First-principles data

When monoclinic Rb6GaAs3 (P2_1/m, monoclinic) is calculated with r2SCAN+rVV10, the field gradient Vzz (Ga) is 13.9 ×10²¹ V/m², the field gradient's asymmetry (Ga) is 0.19, the quadrupole coupling size (Ga) is 57.5 MHz and the highest NQR line (Ga) is 28.9 MHz.
We ran DFT (r2SCAN) on Y2Ni4RuGa3 (P-4m2) and found that its field gradient Vzz (Y) is -2.03 ×10²¹ V/m², its field gradient's asymmetry (Y) is 0.03, its field gradient Vzz (Ru) is -3.69 ×10²¹ V/m², its field gradient's asymmetry (Ru) is 0.00, its quadrupole coupling size (Ru) is 41.0 MHz and its highest NQR line (Ru) is 12.3 MHz.